Calculated properties

Co3Ag2Cu in P3m1 by DFT (PBE) → density of states within about 0.4 eV of the Fermi level 0.817 states/eV per atom, spin polarisation near the Fermi level -59.73 %, largest spin moment on one atom 1.737 μB